With optB88-vdW, we obtain for As2SeSCl2 [Pm] (remark: doubtful: it includes the strain energy of another functional's geometry) a mixing enthalpy with respect to P21/m AsSCl and P21/m AsSeCl of 2.175 meV/atom.